Computed values

Within r2SCAN+U, MnTe2O5 (Pbcn, No. 60) is found to have an electrons per atom (filled shells, Mn 3d) of 5.1, a band centre from the valence band top (filled shells, Mn 3d) of -2.37 eV, an electrons per atom (filled shells, Te 5s) of 1.4, a band centre from the valence band top (filled shells, Te 5s) of -9.19 eV, an electrons per atom (filled shells, Te 5p) of 1.9 and a band centre from the valence band top (filled shells, Te 5p) of -5.39 eV.
Sr3In3Sn2 (Cmcm, No. 63) was studied in DFT (r2SCAN), where its electrons per atom (filled shells, Sn 5p) equals 3.2 and its band centre from the Fermi level (filled shells, Sn 5p) equals -2.71 eV.
LaGa2Sn2 (Cmcm, No. 63) was studied in DFT (r2SCAN), where its electrons per atom (filled shells, Ga 4p) equals 1.9, its band centre from the Fermi level (filled shells, Ga 4p) equals -3.99 eV, its electrons per atom (filled shells, Sn 5s) equals 1.5, its band centre from the Fermi level (filled shells, Sn 5s) equals -6.87 eV, its electrons per atom (filled shells, Sn 5p) equals 2.4 and its band centre from the Fermi level (filled shells, Sn 5p) equals -2.41 eV.
SrPd3Sn (Imma, No. 74) was studied in DFT (r2SCAN), where its electrons per atom (filled shells, Pd 4d) equals 9.5, its band centre from the Fermi level (filled shells, Pd 4d) equals -2.78 eV, its electrons per atom (filled shells, Sn 5s) equals 1.4, its band centre from the Fermi level (filled shells, Sn 5s) equals -7.94 eV, its electrons per atom (filled shells, Sn 5p) equals 2.9 and its band centre from the Fermi level (filled shells, Sn 5p) equals -2.94 eV.
Within r2SCAN+rVV10, Cs2Mg3Te4 (Ibam, No. 72) is found to have an electrons per atom (filled shells, Cs 5p) of 6.0, a band centre from the valence band top (filled shells, Cs 5p) of -8.13 eV, an electrons per atom (filled shells, Te 5s) of 1.9, a band centre from the valence band top (filled shells, Te 5s) of -9.81 eV, an electrons per atom (filled shells, Te 5p) of 5.3 and a band centre from the valence band top (filled shells, Te 5p) of -1.20 eV.
Sr3Zn2Si4 (C2/m, No. 12) was studied in DFT (r2SCAN), where its electrons per atom (filled shells, Zn 3d) equals 9.9, its band centre from the Fermi level (filled shells, Zn 3d) equals -7.82 eV, its electrons per atom (filled shells, Si 3p) equals 3.7 and its band centre from the Fermi level (filled shells, Si 3p) equals -2.79 eV.
Within r2SCAN+U, Sr2CoRhO6 (C2/m) is found to have an electrons per atom (filled shells, Co 3d) of 6.8, a band centre from the Fermi level (filled shells, Co 3d) of -5.19 eV, an electrons per atom (filled shells, Rh 4d) of 6.7, a band centre from the Fermi level (filled shells, Rh 4d) of -4.58 eV, an electrons per atom (filled shells, O 2p) of 5.1 and a band centre from the Fermi level (filled shells, O 2p) of -3.04 eV.
La2IrAu (R-3m) was studied in DFT (r2SCAN), where its electrons per atom (filled shells, Au 5d) equals 9.6 and its band centre from the Fermi level (filled shells, Au 5d) equals -4.89 eV.